{"compound": "GaAl2Sb3", "space_group": "Cc", "system": "(010) surface, 6.5 Å film", "method": "r²SCAN+D4", "electron affinity [eV]": 4.80}
{"compound": "Mg4MnSTe4(100) slab", "space_group": "I-4, #82", "system": "19.7 Å film", "method": "HISS", "electron affinity [eV]": 3.79}
{"compound": "NaAuO2(100) slab", "space_group": "Cmcm, #63", "system": "5.4 Å film", "method": "LDA", "electron affinity [eV]": 4.52}
{"compound": "SrTeF6(100) slab", "space_group": "C2/m, #12", "system": "8.9 Å film", "method": "LDA", "electron affinity [eV]": 3.05}
{"compound": "MgCdZn4O6", "system": "(100) thin film, about 13 Å thick ({001} on the underlying tetragonal axes), with Sn for the outermost Zn", "method": "TASK", "electron affinity [eV]": 3.09}
{"compound": "InSnBr3(11-20) slab", "space_group": "R3c, #161", "system": "8.0 Å film", "method": "PBEsol", "electron affinity [eV]": 3.49}
{"compound": "La3ScO6", "space_group": "Amm2", "system": "(010) surface, 4.7 Å film", "method": "HSE06", "electron affinity [eV]": 2.36}
{"compound": "Al2PAs(100) slab", "space_group": "Pca21, #29", "system": "6.8 Å film", "method": "sX-LDA", "electron affinity [eV]": 4.08}
{"compound": "MgZnTe2", "system": "(110) film, about 11 Å thick, with Se for the outermost Te", "method": "r²SCAN", "electron affinity [eV]": 3.45}
{"compound": "CoGeTe(001) slab", "space_group": "Pbca, #61", "system": "5.5 Å film", "method": "HSE06", "electron affinity [eV]": 4.70}
{"compound": "alpha-V2O5", "space_group": "Pmmn", "system": "(100) surface, 3.5 Å film", "experiment": "V2O5 (Pmmn): electron affinity 6.46 eV", "method": "HSE06", "electron affinity [eV]": 4.63}
{"compound": "RbKBi2O4(100) slab", "space_group": "C2, #5", "system": "16.3 Å film", "method": "r²SCAN", "electron affinity [eV]": 2.98}
{"compound": "YTaO4", "space_group": "I41md", "system": "(110) surface, 7.3 Å film", "method": "PBEsol", "electron affinity [eV]": 3.58}
{"compound": "In2ZrI6", "space_group": "R-3, #148", "system": "atomically thin sheet, 4 layers", "method": "HISS", "electron affinity [eV]": 3.96}
{"compound": "MgPb2SnSe4(010) slab", "space_group": "C2/m, #12", "system": "8.3 Å film", "method": "HSE06", "electron affinity [eV]": 3.19}
{"compound": "VBiO3(100) slab", "space_group": "Pnma, #62", "system": "8.4 Å film", "method": "r²SCAN+rVV10", "electron affinity [eV]": 3.66}
{"compound": "In3GaTe2Se2", "space_group": "Pm, #6", "system": "atomically thin sheet, 1 layer", "method": "rVV10", "remark": "doubtful", "electron affinity [eV]": 4.72}
{"compound": "In3GaTeSe3", "space_group": "Pm, #6", "system": "atomically thin sheet, 1 layer", "method": "r²SCAN+D3(BJ)", "remark": "doubtful", "electron affinity [eV]": 3.83}
{"compound": "Pb2SnS3(010) slab", "space_group": "Pmmn, #59", "system": "12.4 Å film", "method": "HSE06", "electron affinity [eV]": 2.80}
{"compound": "VCdI4", "space_group": "C2/m, #12", "system": "atomically thin sheet, 1 layer", "method": "r²SCAN+D3(BJ)", "electron affinity [eV]": 4.02}
{"compound": "Na3LaCl6(11-20) slab", "space_group": "R-3, #148", "system": "14.0 Å film", "method": "HSE06", "electron affinity [eV]": 2.09}
{"compound": "VSnS4(001) slab", "space_group": "P21/c, #14", "system": "6.2 Å film", "method": "HSE06", "electron affinity [eV]": 4.35}
{"compound": "SrMnPdAs2(100) slab", "space_group": "I-4m2, #119", "system": "4.2 Å film", "method": "PBEsol", "electron affinity [eV]": 4.46}
{"compound": "CaMgSb2", "system": "(100) thin film, about 9 Å thick ({100} on the underlying tetragonal axes), with Zn for the outermost Mg", "method": "HISS", "electron affinity [eV]": 3.90}